At the Boltzmann equation in PET-MAD, on a structure that the potential relaxed and DFT didn't level, GeOsS (space group P2₁/c, monoclinic) (temperature: 300, grain: 20) shows a κl,avg (grain size 20 nm, 300 K, MLIP-BTE) of 4.15 W m-1 K-1. At the phonons at Γ and the response to a field (r2SCAN+rVV10) level, Sb2Te3 (space group C2/m) shows a relative permittivity εr (static, AMSET input) of 81.0 and an effective POP energy of 15 meV. According to r2SCAN+rVV10, Ba11Cd6Sb12 (space group C2/m) has a bulk modulus B of 35 GPa. At the HSE06 level, BaBe₃O₄ (space group P6̄2c, hexagonal) shows a computed E_gap of 5.9 eV.